First-principles data

| Crystal | Symmetry | Case | Functional | Remark | Result |
|---|---|---|---|---|---|
| (2×1)-reconstructed Si(100) surface with each dimer atom capped by a single F | - | etch step (*Si)2(*SiF)SiF + HF(g) → (*Si)2SiF2 + *SiHF (HF breaking the Si-Si dimer bond; biaxially strained by +2%), cell area 1.23 nm² | HSE06-D3(BJ)//r2SCAN+rVV10 with a ωB97M-V cluster correction | r2SCAN+rVV10 missed its lab check on barriers | energy barrier from the adsorbed reactants to the transition state 1.60 eV |
| interstitial H in amorphous In-Al oxide (In:Al = 2:1) | - | - | r²SCAN | a learned potential made the glass; not checked against measurements | inter-site standard deviation of the lowest single-step proton migration barrier between O atoms, charge +1 0.22 eV |
| NaCl-type CaO with 2 Zn substituted for Ca per 16 formula units | - | one quasi-random cell, stress-free, space group Fmmm, pseudocubic axes a ≤ b ≤ c | LDA | not checked against measurements; functionals disagree on whether it's polar; includes local shifts around the defects | ionic polarisation using formal charges 0.0 μC/cm² |
| IrAl | Pm-3m | La migration by the vacancy mechanism, on Ir's site, paired with a vacancy of Ir | r²SCAN | this method missed its lab check; the ideal crystal is unstable in this method; may not be converged with the cell's size; an upper bound | activation energy of diffusion at a fixed vacancy concentration 3.14 eV |
| SiH<sub>3</sub>N(CH<sub>3</sub>)<sub>2</sub>_ad → N(CH<sub>3</sub>)<sub>2</sub>_ad + SiH<sub>3</sub>_ad on Cl-precovered Mo<sub>3</sub>Si(110) (Si-term., 8.9 Cl_ad/nm²) | - | supercell area of 1.35 nm² | optB88-vdW//rev-vdW-DF2 | the same calculation in rev-vdW-DF2 missed its lab check on clean surfaces' barriers; the surface itself rearranges; the layer rearranges into a higher form than its reference, and a lower one may exist | barrier height from the adsorbed reactant to the transition state 3.11 eV; E<sub>a</sub>,app (from the gas-phase reactant) 2.57 eV |
| reactant complex of the gas-phase ligand exchange Hf(N(CH3)2)4 + AlH(CH3)2 → HfH(N(CH3)2)3 + Al(N(CH3)2)(CH3)2 | - | spin singlet | ωB97M-V//ωB97X-D3(BJ) | not checked against measurements | 298 K enthalpy referenced to the isolated reactants -122.3 kJ mol⁻¹ |
| amorphous Al<sub>2</sub>O<sub>3</sub> on an amorphous InGaZnO<sub>4</sub> substrate | - | O vacancy with added H (charge +3; 2.1 Å into the amorphous InGaZnO4 from the interface; nearest its centre are H at 0.0 Å, O at 1.0 Å and O at 2.2 Å) in a stack | PBEsol on HSE06 geometries | atoms' shifts narrowly missed their lab check; one small model of the interface; includes a wider rearrangement of the stack; an unsure alignment; atoms move off their sites; the passivant doesn't stay bonded at the defect | defect-induced initial-state In 3d core-level shift for one atom 2.9 Å from the defect center 0.81 eV; defect-induced initial-state O 1s core-level shift for one atom 3.0 Å from the defect center 0.05 eV; defect-induced initial-state Ga 2p core-level shift for one atom 3.1 Å from the defect center 0.49 eV; defect-induced initial-state O 1s core-level shift for one atom 3.1 Å from the defect center 0.63 eV; defect-induced initial-state O 1s core-level shift for one atom 3.3 Å from the defect center 0.88 eV; defect-induced O 1s BE shift without final-state effects (one atom 3.4 Å from the defect center, lower signed value of the 2 site types there) 0.64 eV |
| amorphous InGaO_x (In/Ga = 1/2) | - | In atom (bonded to 6 O; to 5 O without the defect; 3.69 Å from the defect) at an O vacancy holding two H (charge 0; as two H on metals; the missing O was bonded to 1 In and 2 Ga; nearest metals Ga at 2.0 Å, Ga at 2.2 Å, In at 2.3 Å, Ga at 2.8 Å and Ga at 3.5 Å) | LAK on r2SCAN geometries | such values missed their lab check, which had only other elements; a learned potential made the glass | C_Q (e²qQ/h) of ¹¹⁵In 283 MHz |